First-principles data

| formula | symmetry | system | theory | remark | result |
|---|---|---|---|---|---|
| PbAl2ZrO6 | P-3m1 | (10-10) surface, 9.0 Å film | MACE-MPA-0 (machine-learned potential) | - | specific surface energy -0.08 J m⁻² |
| ScTiNi6 | P4/mmm | - | PBEsol | - | volume 11.7 Å3/atom |
| MgInF5 | C2/c | Pb_In, 1 in 4 | AM05 | - | net spin magnetic moment per cell 1 μB; maximum site-projected spin moment 0.329 μB |
| Fe2CoNi4 | I4/mmm | - | PBEsol | doubtful: a reported test of magnetic order or of stability may not show what is said of it | net magnetic moment μ 1.26 μB/atom |
| (010) Sr2Cu surface | Pnma | 6.4 Å film | HISS | doubtful: it includes the strain energy of another functional's geometry | specific surface energy 0.49 J m⁻² |
| BaGeAs | - | slab cut parallel to the (11-20) plane, about 9 Å thick | MS1 | - | work function 3.10 eV |
| Y2GeMoO8 | I-4 | - | HSE06 | - | theoretical largest spacing between adjacent energy levels near the Fermi level 3.886 eV; theoretical HOMO-LUMO gap 3.886 eV |
| Sb2STe2 | Pm | nanosheet, 2 layers | r²SCAN+rVV10 | doubtful | ionization potential 5.34 eV |
| Ti2OsRu3Si2 | Pn-3m | - | MS-PBEl | doubtful: the gap is so narrow that the bands may be inverted | electron band mass 0.43 mₑ |
| Ti8ZnSb2 | P-1 | Zn_Ti^{0} (site 1 of 4), 33-atom cell, from the pure elements | r²SCAN | - | defect formation enthalpy ΔH_f 0.25 eV |
| (110) Ta4Nb2C5 surface | C2/m | 4.5 Å film | r²SCAN | - | ⟨d_NN⟩ 2.082 Å; slab thickness between the outermost nuclei 3.373 Å; shortest interatomic distance 2.027 Å |
| EuRhAl4SiGe | I4/mmm | - | PBEsol | - | DOS near E_F (about ±0.4 eV) 0.621 states/eV per atom; spin polarization around the Fermi energy 62.33 %; maximum site-projected spin moment 6.511 μB; alloy formation enthalpy from the P4/mmm parent compounds EuRhAl4Si2 and EuRhAl4Ge2 0.997 meV atom⁻¹ |
| Y2S2Se | Immm | (010) surface, 10.7 Å film | HSE06 | - | theoretical energy gap 2.92 eV |
| GdAl | - | slab cut parallel to the (110) plane, about 8 Å thick | PBEsol | - | DOS near E_F (about ±0.2 eV) 1.140 states/eV per atom; spin polarization around the Fermi energy -8.72 %; maximum site-projected spin moment 6.917 μB |
| Mn2NiAl3 | P4/mmm | - | r²SCAN | - | a 2.758 Å; lattice parameter c 10.17 Å; crystal density 5.355 g/cc; ⟨d_NN⟩ 2.557 Å; shortest interatomic distance 2.477 Å |
| (11-20) Pt3Ag surface | R-3m | 4.1 Å film | r²SCAN | - | DOS near E_F (about ±0.2 eV) 1.542 states/eV per atom |
| Cs2BaSn2Te4 | C2/m | Vac_Te^{0} (7-fold site), 27-atom cell | HSE06 | - | largest displacement of a host atom 0.447 Å |
| (11-20) CaHSBr surface | P6_3mc | 6.5 Å film | r²SCAN+SOC | doubtful: it includes the strain energy of another functional's geometry | specific surface energy 0.36 J m⁻² |
| Na4FeO3 | Cc | - | r²SCAN | - | maximum site-projected spin moment 3.312 μB |
| (11-20) TlCdSbBr6 surface | P312 | 10.7 Å film | HISS | - | ionization potential 7.49 eV |
| Pb2CdSSe2 | I4mm | Vac_S^{0}, 30-atom cell | revPBE0 | - | theoretical largest spacing between adjacent energy levels near the Fermi level 1.754 eV; theoretical HOMO-LUMO gap 1.754 eV |
| Y3Mn2Ge7 | P2/m | Vac_Mn^{0}, 24-atom cell, from the pure elements | PBEsol | - | defect formation enthalpy ΔH_f 0.73 eV |
| (100) Ba2Sr2P2O surface | I4/mmm | 9.6 Å film | LDA | - | conduction band minimum below the vacuum level 1.77 eV |
| Zr2AuB2 | Cmmm | (110) surface, 6.1 Å film | r²SCAN+SOC | - | DOS near E_F (about ±0.2 eV) 0.598 states/eV per atom |
| Ga2GeS | I-42d | - | HSE06 | - | ΔE_f -0.35 eV per atom |
| FrCs2NbO4 | I-42m | - | vdW-DF-cx | - | volume 25.8 Å3/atom |
| BaIn4Sb2 | C2/m | Sb_i^{0}, 28-atom cell | BEEF-vdW | - | DOS near E_F (about ±0.4 eV) 0.367 states/eV per atom |
| (110) MgIrRhAl surface | F-43m | 10.7 Å film | LDA | doubtful: it includes the strain energy of another functional's geometry | specific surface energy 2.30 J m⁻² |
| MgScCu2 | Fm-3m | Cd_Mg, 1 in 8 | PBEsol | - | DOS near E_F (about ±0.4 eV) 0.632 states/eV per atom |
| CdAl2S3Se | P1 | Br_Se, 1 in 5 | SOGGA11 | - | theoretical largest spacing between adjacent energy levels near the Fermi level 2.793 eV; theoretical HOMO-LUMO gap 0.000 eV |
| Ir6Fe3Ni5 | Amm2 | - | PBEsol | - | net magnetic moment μ 0.71 μB/atom |
| (100) Na2Tl3Br5 surface | C2/m | 12.7 Å film | HSE06 | - | ionization potential 6.29 eV |